DFT results

[rev-vdW-DF2] CH3CHNCH3(ads) on RhAl(110) with Al/Rh termination (remark: this method missed its lab check on binding energies): G_ads (harmonic), 10 Pa, 200 °C = 0.26 eV, G_ads (harmonic), 10 Pa, 300 °C = 0.54 eV, G_ads (harmonic), 10 Pa, 400 °C = 0.83 eV
[rev-vdW-DF2] TaBr3_ad on N-term. ε-TaN(10-11) (remark: this method missed its lab check on binding energies): G_ads (harmonic), 10 Pa, 200 °C = -4.51 eV, G_ads (harmonic), 10 Pa, 300 °C = -4.20 eV, G_ads (harmonic), 10 Pa, 400 °C = -3.90 eV
[r2SCAN+rVV10//rev-vdW-DF2] HiPr-amd adsorbed on Al/Ni-terminated NiAl(110), HiPr-amd: N,N'-diisopropylacetamidine (remark: the same calculation in rev-vdW-DF2 missed its lab check on binding energies): G_ads (harmonic), 10 Pa, 200 °C = 0.00 eV, G_ads (harmonic), 10 Pa, 300 °C = 0.30 eV, G_ads (harmonic), 10 Pa, 400 °C = 0.60 eV
[optB88-vdW//rev-vdW-DF2] CH3OH* on Si-terminated NbSi2(10-12) (remark: the same calculation in rev-vdW-DF2 missed its lab check on binding energies): G_ads (harmonic), 10 Pa, 200 °C = 0.57 eV, G_ads (harmonic), 10 Pa, 300 °C = 0.80 eV, G_ads (harmonic), 10 Pa, 400 °C = 1.03 eV
[r2SCAN+rVV10//rev-vdW-DF2] BH3 adsorbed on Mo(111) (remark: the same calculation in rev-vdW-DF2 missed its lab check on binding energies): G_ads (harmonic), 10 Pa, 200 °C = -1.93 eV, G_ads (harmonic), 10 Pa, 300 °C = -1.69 eV, G_ads (harmonic), 10 Pa, 400 °C = -1.44 eV
[RPBE//rev-vdW-DF2] SiBrI3 adsorbed on Si-terminated Mo3Si(110) (remark: the same calculation in rev-vdW-DF2 missed its lab check on binding energies): G_ads (harmonic), 10 Pa, 200 °C = 0.51 eV, G_ads (harmonic), 10 Pa, 300 °C = 0.79 eV, G_ads (harmonic), 10 Pa, 400 °C = 1.06 eV
[rev-vdW-DF2] CO adsorbed on the Rh (211) facet (remark: this method missed its lab check on binding energies): G_ads (harmonic), 10 Pa, 200 °C = -1.02 eV, G_ads (harmonic), 10 Pa, 300 °C = -0.79 eV, G_ads (harmonic), 10 Pa, 400 °C = -0.56 eV
[rev-vdW-DF2] SiCl2(CH3)2 adsorbed on the Ni (111) facet (remark: this method missed its lab check on binding energies): G_ads (harmonic), 10 Pa, 200 °C = 0.66 eV, G_ads (harmonic), 10 Pa, 300 °C = 0.90 eV, G_ads (harmonic), 10 Pa, 400 °C = 1.14 eV
[optB88-vdW//rev-vdW-DF2] HCHO adsorbed on Si-terminated IrSi(011) (axes b < a < c) (remark: the same calculation in rev-vdW-DF2 missed its lab check on binding energies): G_ads (harmonic), 10 Pa, 200 °C = -0.45 eV, G_ads (harmonic), 10 Pa, 300 °C = -0.19 eV, G_ads (harmonic), 10 Pa, 400 °C = 0.07 eV
[optB88-vdW//rev-vdW-DF2] atomic I adsorbed on Si-terminated NiSi2(111) (remark: the same calculation in rev-vdW-DF2 missed its lab check on binding energies): G_ads (harmonic), 10 Pa, 200 °C = -1.54 eV, G_ads (harmonic), 10 Pa, 300 °C = -1.34 eV, G_ads (harmonic), 10 Pa, 400 °C = -1.14 eV
[rev-vdW-DF2] Al(CH3)ClI(ads) on Al3Sc(111) with Al/Sc termination (remark: this method missed its lab check on binding energies; some starts fell apart, so it may be short-lived): G_ads (harmonic), 10 Pa, 200 °C = -0.73 eV, G_ads (harmonic), 10 Pa, 300 °C = -0.46 eV, G_ads (harmonic), 10 Pa, 400 °C = -0.20 eV
[rev-vdW-DF2] RuCl4 adsorbed on the Ru (0001) facet (remark: this method missed its lab check on binding energies): G_ads (harmonic), 10 Pa, 200 °C = -4.72 eV, G_ads (harmonic), 10 Pa, 300 °C = -4.44 eV, G_ads (harmonic), 10 Pa, 400 °C = -4.15 eV
[r2SCAN+rVV10//rev-vdW-DF2] I2* on Si-terminated TaSi2(10-12) (remark: the same calculation in rev-vdW-DF2 missed its lab check on binding energies): G_ads (harmonic), 10 Pa, 200 °C = 0.41 eV, G_ads (harmonic), 10 Pa, 300 °C = 0.64 eV, G_ads (harmonic), 10 Pa, 400 °C = 0.87 eV
[optB88-vdW//rev-vdW-DF2] H2(ads) on CoSi2(110) with Co/Si termination (remark: the same calculation in rev-vdW-DF2 missed its lab check on binding energies): G_ads (harmonic), 10 Pa, 200 °C = 0.64 eV, G_ads (harmonic), 10 Pa, 300 °C = 0.84 eV, G_ads (harmonic), 10 Pa, 400 °C = 1.04 eV
[r2SCAN+rVV10//rev-vdW-DF2] WI4 adsorbed on the W (110) facet (remark: the same calculation in rev-vdW-DF2 missed its lab check on binding energies; some starts fell apart, so it may be short-lived): G_ads (harmonic), 10 Pa, 200 °C = -6.22 eV, G_ads (harmonic), 10 Pa, 300 °C = -5.92 eV, G_ads (harmonic), 10 Pa, 400 °C = -5.62 eV
[r2SCAN+rVV10//rev-vdW-DF2] CH2NH(ads) on Ti5Si3(0001) with Si/Ti termination (remark: the same calculation in rev-vdW-DF2 missed its lab check on binding energies; run without spin, with rev-vdW-DF2's change with spin added; the program warned about an electronic state): G_ads (harmonic), 10 Pa, 200 °C = -1.69 eV, G_ads (harmonic), 10 Pa, 300 °C = -1.42 eV, G_ads (harmonic), 10 Pa, 400 °C = -1.15 eV